Calculations on CaNiIn₄ intermetallic (space group Cmcm, No. 63) with r2SCAN yield a Fermi-level DOS projected onto Ca 3d orbitals (per eV per Ca atom) of 0.27, a Fermi-level DOS projected onto Ni 3d orbitals (per eV per Ni atom) of 0.37, a Fermi-level DOS projected onto In 5s orbitals (per eV per In atom) of 0.063 and a Fermi-level DOS projected onto In 5p orbitals (per eV per In atom) of 0.26.
Calculations on MnFe5Ni6 (space group Cmmm) with r2SCAN yield a Fermi-level DOS projected onto Mn 3d orbitals (per eV per Mn atom) of 0.37, a Fermi-level DOS projected onto Fe 3d orbitals (per eV per Fe atom) of 0.78 and a Fermi-level DOS projected onto Ni 3d orbitals (per eV per Ni atom) of 0.41.
With r2SCAN, we obtain for Sc5Au2Ga2 (space group Cmce) a Fermi-level DOS projected onto Sc 3d orbitals (per eV per Sc atom) of 0.74, a Fermi-level DOS projected onto Au 5d orbitals (per eV per Au atom) of 0.061, a Fermi-level DOS projected onto Ga 4s orbitals (per eV per Ga atom) of 0.010 and a Fermi-level DOS projected onto Ga 4p orbitals (per eV per Ga atom) of 0.18.
Calculations on La₂Cu₅Au₅ intermetallic (space group Pmmm, No. 47) with r2SCAN yield a Fermi-level DOS projected onto La 5d orbitals (per eV per La atom) of 0.93, a Fermi-level DOS projected onto La 4f orbitals (per eV per La atom) of 0.10, a Fermi-level DOS projected onto Cu 3d orbitals (per eV per Cu atom) of 0.15 and a Fermi-level DOS projected onto Au 5d orbitals (per eV per Au atom) of 0.086.
With r2SCAN, we obtain for Ba₂YPdO₆ (barium yttrium palladium oxide) (space group Fm3̄m, No. 225) a Fermi-level DOS projected onto Ba 5d orbitals (per eV per Ba atom) of 0.090, a Fermi-level DOS projected onto Y 4d orbitals (per eV per Y atom) of 0.033, a Fermi-level DOS projected onto Pd 4d orbitals (per eV per Pd atom) of 1.42 and a Fermi-level DOS projected onto O 2p orbitals (per eV per O atom) of 0.60.
Calculations on Hf3Mn2Fe (space group P4/mmm) with r2SCAN yield a Fermi-level DOS projected onto Hf 5d orbitals (per eV per Hf atom) of 0.61, a Fermi-level DOS projected onto Mn 3d orbitals (per eV per Mn atom) of 0.83 and a Fermi-level DOS projected onto Fe 3d orbitals (per eV per Fe atom) of 0.38.
Calculations on Ba₆Ag₅In intermetallic (space group Immm, No. 71) with r2SCAN yield a Fermi-level DOS projected onto Ba 5d orbitals (per eV per Ba atom) of 1.04, a Fermi-level DOS projected onto Ag 4d orbitals (per eV per Ag atom) of 0.036, a Fermi-level DOS projected onto In 5s orbitals (per eV per In atom) of 0.030 and a Fermi-level DOS projected onto In 5p orbitals (per eV per In atom) of 1.06.
Calculations on Sr6Au5Bi (space group Cmmm) with r2SCAN yield a Fermi-level DOS projected onto Sr 4d orbitals (per eV per Sr atom) of 0.67, a Fermi-level DOS projected onto Au 5d orbitals (per eV per Au atom) of 0.038, a Fermi-level DOS projected onto Bi 6s orbitals (per eV per Bi atom) of 0.025 and a Fermi-level DOS projected onto Bi 6p orbitals (per eV per Bi atom) of 0.25.
With r2SCAN, we obtain for Y₂RuSi₂ (yttrium ruthenium silicide) (space group P4/mbm, No. 127) a Fermi-level DOS projected onto Y 4d orbitals (per eV per Y atom) of 0.50, a Fermi-level DOS projected onto Ru 4d orbitals (per eV per Ru atom) of 0.76 and a Fermi-level DOS projected onto Si 3p orbitals (per eV per Si atom) of 0.14.
Calculations on Ni₂Al₂Si (nickel aluminum silicide) (space group P3̄m1, No. 164) with r2SCAN yield a Fermi-level DOS projected onto Ni 3d orbitals (per eV per Ni atom) of 0.26, a Fermi-level DOS projected onto Al 3p orbitals (per eV per Al atom) of 0.14 and a Fermi-level DOS projected onto Si 3p orbitals (per eV per Si atom) of 0.25.
With r²SCAN+rVV10, we obtain for TaSe₄At (space group P1̄, No. 2) a Fermi-level DOS projected onto Ta 5d orbitals (per eV per Ta atom) of 0.21, a Fermi-level DOS projected onto Se 4p orbitals (per eV per Se atom) of 0.16 and a Fermi-level DOS projected onto At 6p orbitals (per eV per At atom) of 0.54.
Calculations on Zr₂FeGe₂ (zirconium iron germanide) (space group C2/m, No. 12) with r2SCAN yield a Fermi-level DOS projected onto Zr 4d orbitals (per eV per Zr atom) of 0.54, a Fermi-level DOS projected onto Fe 3d orbitals (per eV per Fe atom) of 0.68, a Fermi-level DOS projected onto Ge 4s orbitals (per eV per Ge atom) of 0.008 and a Fermi-level DOS projected onto Ge 4p orbitals (per eV per Ge atom) of 0.090.
With r2SCAN, we obtain for ScCuAuIn intermetallic (space group F4̄3m, No. 216) a Fermi-level DOS projected onto Sc 3d orbitals (per eV per Sc atom) of 0.77, a Fermi-level DOS projected onto Cu 3d orbitals (per eV per Cu atom) of 0.092, a Fermi-level DOS projected onto Au 5d orbitals (per eV per Au atom) of 0.072, a Fermi-level DOS projected onto In 5s orbitals (per eV per In atom) of 0.024 and a Fermi-level DOS projected onto In 5p orbitals (per eV per In atom) of 0.31.
With r²SCAN+rVV10, we obtain for In₆GaBi₂ intermetallic (space group Amm2, No. 38) a Fermi-level DOS projected onto In 5s orbitals (per eV per In atom) of 0.14, a Fermi-level DOS projected onto In 5p orbitals (per eV per In atom) of 0.28, a Fermi-level DOS projected onto Ga 4s orbitals (per eV per Ga atom) of 0.11, a Fermi-level DOS projected onto Ga 4p orbitals (per eV per Ga atom) of 0.30, a Fermi-level DOS projected onto Bi 6s orbitals (per eV per Bi atom) of 0.041 and a Fermi-level DOS projected onto Bi 6p orbitals (per eV per Bi atom) of 0.46.
Calculations on Sc₂Ru₅GaSi₂ (scandium ruthenium gallium silicide) (space group P4/mbm, No. 127) with r2SCAN yield a Fermi-level DOS projected onto Sc 3d orbitals (per eV per Sc atom) of 0.32, a Fermi-level DOS projected onto Ru 4d orbitals (per eV per Ru atom) of 0.95, a Fermi-level DOS projected onto Ga 4s orbitals (per eV per Ga atom) of 0.013, a Fermi-level DOS projected onto Ga 4p orbitals (per eV per Ga atom) of 0.17 and a Fermi-level DOS projected onto Si 3p orbitals (per eV per Si atom) of 0.11.
With r²SCAN+rVV10, we obtain for Sr₃Bi₂O (strontium bismuth oxide) (space group Pbam, No. 55) a Fermi-level DOS projected onto Sr 4d orbitals (per eV per Sr atom) of 0.031, a Fermi-level DOS projected onto Bi 6s orbitals (per eV per Bi atom) of 0.010, a Fermi-level DOS projected onto Bi 6p orbitals (per eV per Bi atom) of 0.072 and a Fermi-level DOS projected onto O 2p orbitals (per eV per O atom) of 0.005.
Calculations on Sr2Y3Sn4 (space group P21/c) with r2SCAN yield a Fermi-level DOS projected onto Sr 4d orbitals (per eV per Sr atom) of 0.16, a Fermi-level DOS projected onto Y 4d orbitals (per eV per Y atom) of 0.41, a Fermi-level DOS projected onto Sn 5s orbitals (per eV per Sn atom) of 0.008 and a Fermi-level DOS projected onto Sn 5p orbitals (per eV per Sn atom) of 0.12.
Calculations on Ba₃PtAg intermetallic (space group Cmmm, No. 65) with r2SCAN yield a Fermi-level DOS projected onto Ba 5d orbitals (per eV per Ba atom) of 0.60, a Fermi-level DOS projected onto Pt 5d orbitals (per eV per Pt atom) of 0.048 and a Fermi-level DOS projected onto Ag 4d orbitals (per eV per Ag atom) of 0.014.
With r2SCAN, we obtain for Mg₈PdGa₂ intermetallic (space group C2/m, No. 12) a Fermi-level DOS projected onto Pd 4d orbitals (per eV per Pd atom) of 0.083, a Fermi-level DOS projected onto Ga 4s orbitals (per eV per Ga atom) of 0.048 and a Fermi-level DOS projected onto Ga 4p orbitals (per eV per Ga atom) of 0.54.
With r2SCAN, we obtain for Ba8PtIn2 (space group C2/m) a Fermi-level DOS projected onto Ba 5d orbitals (per eV per Ba atom) of 0.67, a Fermi-level DOS projected onto Pt 5d orbitals (per eV per Pt atom) of 0.10, a Fermi-level DOS projected onto In 5s orbitals (per eV per In atom) of 0.018 and a Fermi-level DOS projected onto In 5p orbitals (per eV per In atom) of 0.58.
With r2SCAN, we obtain for Ni₄SrGeP₂ (space group P4/mmm, No. 123) a Fermi-level DOS projected onto Sr 4d orbitals (per eV per Sr atom) of 0.22, a Fermi-level DOS projected onto Ni 3d orbitals (per eV per Ni atom) of 0.80, a Fermi-level DOS projected onto Ge 4s orbitals (per eV per Ge atom) of 0.068, a Fermi-level DOS projected onto Ge 4p orbitals (per eV per Ge atom) of 0.35 and a Fermi-level DOS projected onto P 3p orbitals (per eV per P atom) of 0.52.
With r2SCAN, we obtain for Ca2MgPt3Al4 (space group P-4m2) a Fermi-level DOS projected onto Ca 3d orbitals (per eV per Ca atom) of 0.45, a Fermi-level DOS projected onto Pt 5d orbitals (per eV per Pt atom) of 0.25 and a Fermi-level DOS projected onto Al 3p orbitals (per eV per Al atom) of 0.61.
With r²SCAN+U+rVV10, we obtain for CuAmBr₆ (copper americium bromide) (space group C2/m, No. 12) a Fermi-level DOS projected onto Cu 3d orbitals (per eV per Cu atom) of 0.009, a Fermi-level DOS projected onto Am 6d orbitals (per eV per Am atom) of 0.004, a Fermi-level DOS projected onto Am 5f orbitals (per eV per Am atom) of 0.70 and a Fermi-level DOS projected onto Br 4p orbitals (per eV per Br atom) of 0.12.
Calculations on CuMg₁₄VO₁₆ (copper magnesium vanadium oxide) (space group Pmmm, No. 47) with r²SCAN+U yield a Fermi-level DOS projected onto Cu 3d orbitals (per eV per Cu atom) of 0.43, a Fermi-level DOS projected onto V 3d orbitals (per eV per V atom) of 0.88 and a Fermi-level DOS projected onto O 2p orbitals (per eV per O atom) of 0.017.
With r2SCAN, we obtain for MnCu₃ intermetallic (space group I4/mmm, No. 139) a Fermi-level DOS projected onto Mn 3d orbitals (per eV per Mn atom) of 0.30 and a Fermi-level DOS projected onto Cu 3d orbitals (per eV per Cu atom) of 0.083.
With r2SCAN, we obtain for Hf₂FeRu intermetallic (space group P4/mmm, No. 123) a Fermi-level DOS projected onto Hf 5d orbitals (per eV per Hf atom) of 0.19, a Fermi-level DOS projected onto Fe 3d orbitals (per eV per Fe atom) of 0.33 and a Fermi-level DOS projected onto Ru 4d orbitals (per eV per Ru atom) of 0.14.
Calculations on PdGeSe (space group Pca2₁, No. 29) with r2SCAN yield a Fermi-level DOS projected onto Pd 4d orbitals (per eV per Pd atom) of 0.008, a Fermi-level DOS projected onto Ge 4s orbitals (per eV per Ge atom) of 0.002, a Fermi-level DOS projected onto Ge 4p orbitals (per eV per Ge atom) of 0.018 and a Fermi-level DOS projected onto Se 4p orbitals (per eV per Se atom) of 0.027.
Calculations on Y7RuS5 (space group Cmc21) with r2SCAN yield a Fermi-level DOS projected onto Y 4d orbitals (per eV per Y atom) of 0.57, a Fermi-level DOS projected onto Ru 4d orbitals (per eV per Ru atom) of 0.57 and a Fermi-level DOS projected onto S 3p orbitals (per eV per S atom) of 0.066.
Calculations on Y3Si4 (space group Cmcm) with r2SCAN yield a Fermi-level DOS projected onto Y 4d orbitals (per eV per Y atom) of 0.40 and a Fermi-level DOS projected onto Si 3p orbitals (per eV per Si atom) of 0.15.
With r2SCAN, we obtain for CrMn intermetallic (space group Pm3̄m, No. 221) a Fermi-level DOS projected onto Cr 3d orbitals (per eV per Cr atom) of 0.79 and a Fermi-level DOS projected onto Mn 3d orbitals (per eV per Mn atom) of 0.26.
With r2SCAN, we obtain for Ba₂Pd₂Au₁₅ intermetallic (space group R3̄m, No. 166) a Fermi-level DOS projected onto Ba 5d orbitals (per eV per Ba atom) of 0.31, a Fermi-level DOS projected onto Pd 4d orbitals (per eV per Pd atom) of 0.24 and a Fermi-level DOS projected onto Au 5d orbitals (per eV per Au atom) of 0.078.
Calculations on MnPd4Ag3 (space group I4/mmm) with r2SCAN yield a Fermi-level DOS projected onto Mn 3d orbitals (per eV per Mn atom) of 0.12, a Fermi-level DOS projected onto Pd 4d orbitals (per eV per Pd atom) of 0.29 and a Fermi-level DOS projected onto Ag 4d orbitals (per eV per Ag atom) of 0.054.